ordered W₀.₅Mo₀.₅Si₂ (Cmmm, #65), (100) surface, t_film = 9.1 Å / PET-OMAD-S (machine-learned potential) / surface energy σ: 2.21 J/m^2